First-principles data

orthorhombic Ba2MnS3 [Pnma], neutral vacant Ba site (10-fold site), 48-atom supercell, elemental reference states by r2SCAN (remark: not the ground state) → formation energy 6.40 eV
Sc2Se [P63/mmc], (10-10) surface, 9.2 Å film by PBEsol → density of states within about 0.2 eV of the Fermi energy 1.194 states/eV per atom
rhombohedral BiFeO3 by PBEsol → highest spin moment of any atom 3.521 μ_B [experiment: ordered moment = 3.8 μB (for Fe, approximate)]
tetragonal AuCu2GaS4 [I-42m], neutral interstitial S, 32-atom supercell, elemental reference states by HSE06 (remark: doubtful: it includes the strain energy of another functional's geometry) → formation energy 1.17 eV
Li6AsSb [P-6m2] by mBEEF → hole eff. mass (directional harmonic avg.) 0.446 mₑ
tetragonal Ti2TaSn [P42/mmc], neutral vacant Ta site, 32-atom simulation cell by r2SCAN → density of states within about 0.4 eV of the Fermi energy 1.249 states/eV per atom
monoclinic MnCo4Ni8 [C2/m], (100)-oriented surface, 11.7 Å thick film by r2SCAN → average distance from each atom to its closest neighbor 2.417 angstrom, film thickness measured between the outermost atomic centers 11.20 angstrom, minimum interatomic distance 2.359 angstrom
monoclinic K2CrOF5 [C2/c], neutral vacant K site, 36-atom supercell, elemental reference states by HSE06 (remark: doubtful: it includes the strain energy of another functional's geometry) → formation energy 7.08 eV
trigonal SnGeTe3 [P-31m], neutral vacant Sn site, 30-atom simulation cell by LDA → density of states within about 0.4 eV of the Fermi energy 0.421 states/eV per atom
rhombohedral CaLa2ZrO6 [R-3], (10-10)-oriented surface, 3.4 Å thick film by r2SCAN → surface energy 0.95 J/m²
monoclinic Pt7Ni5 [P2/m], neutral vacant Pt site (next to 2 Ni and 10 Pt), 24-atom simulation cell by HSE06 → density of states within about 0.4 eV of the Fermi energy 0.425 states/eV per atom, spin polarization around the Fermi energy -22.39 %, total spin moment ms of the cell 14.69 μ_B, highest spin moment of any atom 1.395 μ_B
trigonal KRhSe2 [P-3m1], (10-10)-oriented surface, 16.5 Å thick film by HISS+SOC → ionization potential (IP) 3.95 eV
monoclinic Ca3Pd7Ag2 [C2/m], neutral antisite Pd on the Ca sublattice (16-fold site), 36-atom simulation cell by HSE06 → density of states within about 0.4 eV of the Fermi energy 0.346 states/eV per atom
monoclinic PtNiS4 [P2/m] by r2SCAN+D3(BJ) → mean layer spacing 4.935 angstrom
orthorhombic Ca6Zn5Sn [Immm] by PET-MAD-S 1.6 (machine-learned potential) → Voigt–Reuss–Hill shear modulus 24.53 GPa, VRH-averaged elastic modulus E 60.31 GPa, VRH Poisson's ratio 0.229, polycrystalline longitudinal sound velocity 4.300 km/s, shear sound speed (polycrystalline) 2.548 km/s, ΘD (elastic) 286.9 K
Sr2Pd [I4/mcm], (100) surface, 11.1 Å film by SCAN+rVV10 (remark: doubtful: it includes the strain energy of another functional's geometry) → surface energy 0.40 J/m²
rhombohedral YSc4Al3N8 [R3m] by HSE06 → calculated largest Eg near the Fermi energy 1.150 eV, calculated ε(lowest unoccupied) − ε(highest occupied) 1.150 eV
orthorhombic Ta3B4 [Immm], Sr dopant on a Ta site (7-fold site), 1 in every 15 substituted by N12 (remark: doubtful: it includes the strain energy of another functional's geometry) → substitutional energy 5.37 eV
BaPd3Ga4 [P4/mmm], neutral Ga vacancy, 32-atom cell, from the pure elements by r2SCAN+SOC (remark: doubtful: it includes the strain energy of another functional's geometry) → formation energy 1.43 eV
tetragonal Li2AcBS4 [I-42m], (100)-oriented surface, 12.6 Å thick film by HSE06 → average distance from each atom to its closest neighbor 2.186 angstrom, film thickness measured between the outermost atomic centers 12.02 angstrom, minimum interatomic distance 1.920 angstrom
TbTlSe2 [R-3m], (11-20) surface, 6.2 Å film by HSE06 → calculated band-gap energy 1.28 eV
MoN [P63/mmc] by r2SCAN → density of states within about 0.4 eV of the Fermi energy 0.386 states/eV per atom
ordered Mg0.25Zn0.75O, (100) slab, around 11 angstroms thick, outermost zinc swapped out for cadmium by HSE06 → calculated min. direct gap 2.483 eV
monoclinic InGa4AlSb6 [Cm], (010)-oriented surface, 19.6 Å thick film by MS0 → EA 3.85 eV